Simulation summary

LAK on r²SCAN geometries gives a metal with a share of the trapped electrons at interstitial H (charge -1; with two electrons trapped on metals) in amorphous In-Ga-Zn oxide (In:Ga:Zn = 1:3:2) (remark: such values missed their lab check, which had only other elements; a learned potential made the glass; some sites may ionize in a larger cell; some sites include a lasting rearrangement of the glass; most sites are probably less stable than at charge +1) an average magnitude of C_Q = e²qQ/h for ¹¹⁵In over 27 sites where the species is In of 323 MHz, an unsigned quadrupolar coupling C_Q of the ¹¹⁵In nucleus, lowest value among 27 sites where the species is In of 127 MHz, a max. absolute ¹¹⁵In QCC (C_Q, 27 In sites) of 517 MHz, a standard deviation (1σ) of the magnitude of the ¹¹⁵In quadrupolar coupling constant C_Q over 27 In sites of 102 MHz, a ¹¹⁵In NMR quadrupolar coupling magnitude abs(C_Q), averaged over the 7 sites with 3 In–O bonds each of 321 MHz and a ¹¹⁵In NMR quadrupolar coupling magnitude abs(C_Q), averaged over the 13 sites with 4 In–O bonds each of 316 MHz. r²SCAN predicts that a metal with a share of the trapped electrons at an O vacancy holding one H (charge -1; with two electrons trapped on metals) in low-density amorphous structure of InGaZnO4 at 4.75 grams per cubic centimetre (remark: such values missed their lab check, which had only other elements; a learned potential made the glass; most sites may ionize in a larger cell; some sites aren't minima in HSE06; some sites include a lasting rearrangement of the glass; most sites are probably less stable than at charge +1) has a ¹¹⁵In NMR quadrupolar coupling magnitude abs(C_Q), averaged over the 3 sites with 5 In–O bonds each of 189 MHz. LAK on r²SCAN geometries predicts that the nearest metal to an H on metal at an O vacancy holding one H (charge +1) in amorphous In-Ga-O with In:Ga = 1:1 (remark: such values missed their lab check, which had only other elements; a learned potential made the glass; some sites aren't minima in HSE06; some sites include a lasting rearrangement of the glass) has an average magnitude of C_Q = e²qQ/h for ¹¹⁵In over 7 sites where the species is In of 249 MHz, an unsigned quadrupolar coupling C_Q of the ¹¹⁵In nucleus, lowest value among 7 sites where the species is In of 203 MHz, a max. absolute ¹¹⁵In QCC (C_Q, 7 In sites) of 378 MHz, a standard deviation (1σ) of the magnitude of the ¹¹⁵In quadrupolar coupling constant C_Q over 7 In sites of 64 MHz, a mean absolute value of C_Q(In-115) over the 3 sites bonded to 4 O plus 1 H of 220 MHz and a mean absolute value of C_Q(In-115) over the 3 sites bonded to 5 O plus 1 H of 235 MHz. r²SCAN gives the nearest metal to an H on metal at an O vacancy holding one H (charge +1) in In-Ga-Zn oxide (amorphous, 3:2:1 metal atomic ratio) (remark: such values missed their lab check, which had only other elements; a learned potential made the glass; some sites include a lasting rearrangement of the glass) an average magnitude of C_Q = e²qQ/h for ¹¹⁵In over 10 sites where the species is In of 213 MHz, an unsigned quadrupolar coupling C_Q of the ¹¹⁵In nucleus, lowest value among 10 sites where the species is In of 79 MHz, a max. absolute ¹¹⁵In QCC (C_Q, 10 In sites) of 340 MHz, a standard deviation (1σ) of the magnitude of the ¹¹⁵In quadrupolar coupling constant C_Q over 10 In sites of 98 MHz, a mean absolute value of C_Q(In-115) over the 4 sites bonded to 4 O plus 1 H of 186 MHz and a mean absolute value of C_Q(In-115) over the 6 sites bonded to 5 O plus 1 H of 231 MHz. r²SCAN gives the metal atom (of those within 4 Å) whose 1s level changes most at interstitial H (charge +1) in amorphous In-Zn-O with In:Zn = 2:1 (remark: such values missed their lab check, which had only other elements; a learned potential made the glass; some sites include a lasting rearrangement of the glass) an average magnitude of C_Q = e²qQ/h for ¹¹⁵In over 18 sites where the species is In of 243 MHz, an unsigned quadrupolar coupling C_Q of the ¹¹⁵In nucleus, lowest value among 18 sites where the species is In of 123 MHz, a max. absolute ¹¹⁵In QCC (C_Q, 18 In sites) of 398 MHz, a standard deviation (1σ) of the magnitude of the ¹¹⁵In quadrupolar coupling constant C_Q over 18 In sites of 72 MHz, a ¹¹⁵In NMR quadrupolar coupling magnitude abs(C_Q), averaged over the 11 sites with 5 In–O bonds each of 260 MHz and a ¹¹⁵In NMR quadrupolar coupling magnitude abs(C_Q), averaged over the 6 sites with 6 In–O bonds each of 217 MHz. LAK on r²SCAN geometries gives a metal with a share of the trapped electrons at interstitial H (charge -1; with two electrons trapped on metals) in amorphous In-Ga-O with In:Ga = 1:2 (remark: such values missed their lab check, which had only other elements; a learned potential made the glass; some sites may ionize in a larger cell; some sites aren't minima in HSE06; most sites include a lasting rearrangement of the glass; most sites are probably less stable than at charge +1) a ¹¹⁵In NMR quadrupolar coupling magnitude abs(C_Q), averaged over the 10 sites with 5 In–O bonds each of 259 MHz.